Simulation summary

compound & case & theory & shortest Pd-Pd bond length in the cluster [Å] & shortest distance to a surface S atom [Å] & sum of the Bader charges of the cluster atoms [e] & net Hirshfeld spin moment of the cluster [Bohr magnetons] & cluster adhesion energy referenced to the unrelaxed gas-phase cluster in its supported shape (positive means bound) [eV] \\
\hline
1T-SnS2-monolayer-supported Pd6 cluster & minimum-energy piled-up or vertical arrangement & r2SCAN+rVV10 & 2.58 & 2.25 & 0.69 & 0.0 & 9.31 \\